rhombohedral CdSc4P4S (R3m, #160) was studied in HSE06, where its theoretical bandgap equals 2.27 eV.

Within MS-PBEl, tetragonal V2Ga (I4/mmm, #139) is found to have a theoretical bandgap of 0.00 eV.

zinc-blende ZnSe (at p = 1 GPa) was studied in HSE06, where its theoretical bandgap equals 2.44 eV. Experiment gives ZnSe (F-43m) at ambient pressure a band gap of 2.6 eV (0 K).

orthorhombic In4GaPAs4 (Imm2, #44) was studied in HSE06, where its theoretical bandgap equals 0.58 eV.

orthorhombic NbVO5 (Pmn21, #31) was studied in PBEsol, where its theoretical bandgap equals 1.70 eV.

Within GW (G0W0 from PBE), trigonal MgZn7S7Se (P3m1, #156) (lattice fixed to that of CdZn7S7Se) is found to have a theoretical bandgap of 3.02 eV.

Within B3LYP, Al2CO (I-42d) is found to have a theoretical bandgap of 3.48 eV.

lithium niobate-type MgTiO3 was studied in PBEsol+DMFT, where its theoretical bandgap equals 4.82 eV. Experimentally, MgTiO3 (R-3) has a band gap of 3.7 eV (298 K).

rhombohedral MgCdSe2 (R3m, #160) was studied in HISS+SOC, where its theoretical bandgap equals 2.42 eV.

Within HSE06, hexagonal Ta4ZrVN6 (P-6, #174) is found to have a theoretical bandgap of 0.00 eV.

PbGaAlO4 (P4/nbm) was studied in revTPSS, where its theoretical bandgap equals 2.65 eV.

Within vdW-DF-cx, rhombohedral GaAl3SbAs3 (R3m, #160) is found to have a theoretical bandgap of 0.60 eV.

cubic Zr6PtZn (Pm-3, #200) was studied in HSE06, where its theoretical bandgap equals 0.00 eV.

RbTlCuAuI4 (C2) (-1% uniaxial strain along [100]) was studied in WC (remark: doubtful: the k-points may have missed a band edge, or a crossing of bands), where its theoretical bandgap equals 2.49 eV.

LuZn2In (Fm-3m) was studied in r2SCAN+SOC, where its theoretical bandgap equals 0.00 eV.

Within r2SCAN-L, tetragonal YPt3Ga4 (P4/mmm, #123) is found to have a theoretical bandgap of 0.00 eV.

tetragonal ScGaAl2N4 (P4mm, #99) (at p = 4 GPa) was studied in MS0, where its theoretical bandgap equals 1.35 eV.

orthorhombic AgIn (Pmma, #51) was studied in HSEsol+SOC, where its theoretical bandgap equals 0.00 eV.

Within HSE06, Mg2Sc2Rh3 (R-3m) is found to have a theoretical bandgap of 0.00 eV.

Within mTASK, cubic KLi3TiS4 (P-43m, #215) is found to have a theoretical bandgap of 3.86 eV.

Within MVS, tetragonal K2AgNbO4 (I-4, #82) (lattice fixed to that of K2NaNbO4) is found to have a theoretical bandgap of 2.95 eV.

Within HSE06, orthorhombic NaO8 (F222, #22) (remark: doubtful: it relaxed to a cell whose proportions differ from the given one's by over 8%) is found to have a theoretical bandgap of 0.00 eV.

Within HSE06, hexagonal Ti2Se (P63/mmc, #194) ((0001) plane strained biaxially by -2.4%) is found to have a theoretical bandgap of 0.00 eV.

Within r2SCAN+D3(BJ), alpha-Sn (Fd-3m, #227) ((001) plane strained biaxially by +3%) is found to have a theoretical bandgap of 0.00 eV. In experiments on unstrained Sn (α, Fd-3m), the band gap is 0.0 eV (0 K).

monoclinic PbTiO3 (C2/m, #12) was studied in HSE06, where its theoretical bandgap equals 3.66 eV.

trigonal HfTi2Te6 (P-31m, #162) ((0001) in-plane biaxial strain of -3%, no out-of-plane cell relaxation) was studied in MS-B86bl, where its theoretical bandgap equals 0.00 eV.

Within LDA, monoclinic RbLiCdO2 (C2/m, #12) is found to have a theoretical bandgap of 1.23 eV.

rhombohedral Cd3Mg2Se5 (R3m, #160) (shear strain of +1.2% between the [1-100] and [11-20] directions) was studied in HLE17, where its theoretical bandgap equals 1.91 eV.

Within M05, rhombohedral Pb4ZnS4Se (R3m, #160) is found to have a theoretical bandgap of 2.15 eV.

Within HSEsol, tetragonal Nb4CN2 (I-4m2, #119) is found to have a theoretical bandgap of 0.00 eV.

trigonal Hf3Zn2Ga (P-3m1, #164) was studied in r²SCAN, where its theoretical bandgap equals 0.00 eV.

tetragonal Ge2C (I41/amd, #141) was studied in HSE06, where its theoretical bandgap equals 0.00 eV.